## amorphous InGaZnO4 (cooled at 3 K/ps), In atom (bonded to 5 O at 2.07 to 2.34 Å), defect-free, quenched sample 4
HSE06 on r2SCAN geometries results
remark: such values missed their lab check, which had only other elements; a learned potential made the glass
¹¹⁵In NMR quadrupolar coupling parameter C_Q: 253 MHz